r2SCAN+DMFT at 600 K with a fixed double counting run on orthorhombic MnCoGe finished: resistivity change with the assumed scattering rate scaled by 0.1 = 0.00 %, paramagnetic-state power factor at 600 K from dynamical mean-field theory = 2.0 μW/(cm K²), κe(600 K) from paramagnetic DMFT = 6.6 W/mK
r2SCAN+DMFT at 600 K with a fixed double counting run on monoclinic Cr3Se4 finished: resistivity change with the assumed scattering rate scaled by 0.1 = 6 %, paramagnetic-state power factor at 600 K from dynamical mean-field theory = 0.1 μW/(cm K²), κe(600 K) from paramagnetic DMFT = 2.5 W/mK
r2SCAN+DMFT at 600 K with J = 0.6 eV and a fixed double counting run on awaruite (FeNi3), j: 0.6, double counting: fixed, bands: r2scan, kelvin: 600 finished: resistivity change with the assumed scattering rate scaled by 0.1 = 12 %, paramagnetic-state power factor at 600 K from dynamical mean-field theory = 0.0 μW/(cm K²), κe(600 K) from paramagnetic DMFT = 22.8 W/mK
r2SCAN+DMFT at 600 K with a fixed double counting run on LaCoSb2 (P4/nmm, No. 129) finished: resistivity change with the assumed scattering rate scaled by 0.1 = 63 %
r2SCAN+DMFT at 600 K with a fixed double counting run on Mn5Ge3 (P63/mcm, No. 193) finished: resistivity change with the assumed scattering rate scaled by 0.1 = 2 %, paramagnetic-state power factor at 600 K from dynamical mean-field theory = 0.1 μW/(cm K²), κe(600 K) from paramagnetic DMFT = 7.1 W/mK
r2SCAN+DMFT at 600 K with J = 1.1 eV and a fixed double counting run on Fe2IrGa (F-43m, No. 216), j: 1.1, double counting: fixed, bands: r2scan, kelvin: 600 finished: resistivity change with the assumed scattering rate scaled by 0.1 = 0.00 %, paramagnetic-state power factor at 600 K from dynamical mean-field theory = 0.0 μW/(cm K²), κe(600 K) from paramagnetic DMFT = 9.2 W/mK
r2SCAN+DMFT at 600 K with a fixed double counting run on NiAs-type MnSb finished: resistivity change with the assumed scattering rate scaled by 0.1 = 2 %, paramagnetic-state power factor at 600 K from dynamical mean-field theory = 0.2 μW/(cm K²), κe (DMFT, 600 K) = 7.6 W/mK
r2SCAN+DMFT at 600 K with a fixed double counting run on Lu2MnCo2 (Immm) finished: resistivity change with the assumed scattering rate scaled by 0.1 = 13 %, paramagnetic-state power factor at 600 K from dynamical mean-field theory = 0.0 μW/(cm K²), κe(600 K) from paramagnetic DMFT = 10.7 W/mK
r2SCAN+DMFT at 600 K with a fixed double counting run on Fe8Co (R-3), double counting: fixed, bands: r2scan, kelvin: 600 finished: resistivity change with the assumed scattering rate scaled by 0.1 = 12 %, paramagnetic-state power factor at 600 K from dynamical mean-field theory = 0.0 μW/(cm K²), κe(600 K) from paramagnetic DMFT = 21.0 W/mK
r2SCAN+DMFT at 600 K with a fixed double counting run on Ho2Fe3Al (R-3m) finished: resistivity change with the assumed scattering rate scaled by 0.1 = 15 %, κe(600 K) from paramagnetic DMFT = 13.7 W/mK
r2SCAN+DMFT at 600 K with a fixed double counting run on Mn3Co20B6 (Fm-3m) finished: resistivity change with the assumed scattering rate scaled by 0.1 = 9 %, paramagnetic-state power factor at 600 K from dynamical mean-field theory = 0.0 μW/(cm K²), κe(600 K) from paramagnetic DMFT = 15.2 W/mK
r2SCAN+DMFT at 600 K with a fixed double counting run on MnNi2In4 (P4/mmm, No. 123) finished: resistivity change with the assumed scattering rate scaled by 0.1 = 14 %, paramagnetic-state power factor at 600 K from dynamical mean-field theory = 0.1 μW/(cm K²), κe(600 K) from paramagnetic DMFT = 13.7 W/mK
r2SCAN+DMFT at 600 K with a fixed double counting run on Fe7Co4Ga (P-1) finished: resistivity change with the assumed scattering rate scaled by 0.1 = 6 %, paramagnetic-state power factor at 600 K from dynamical mean-field theory = 0.1 μW/(cm K²), κe(600 K) from paramagnetic DMFT = 15.4 W/mK
r2SCAN+DMFT at 600 K run on LiNi9O10 (P-1, No. 2) finished: resistivity change with the assumed scattering rate scaled by 0.1 = 7 %, κe(600 K) from paramagnetic DMFT = 1.8 W/mK, paramagnetic-state power factor at 600 K from dynamical mean-field theory = 13.2 μW/(cm K²)
r2SCAN+DMFT at 600 K with a fixed double counting run on Zr3TaCo8 (R3m, No. 160) finished: resistivity change with the assumed scattering rate scaled by 0.1 = 78 %
r2SCAN+DMFT at 600 K with a fixed double counting run on MnFe2Ga3 (Cmmm, No. 65) finished: resistivity change with the assumed scattering rate scaled by 0.1 = 5 %, paramagnetic-state power factor at 600 K from dynamical mean-field theory = 0.0 μW/(cm K²), κe(600 K) from paramagnetic DMFT = 8.9 W/mK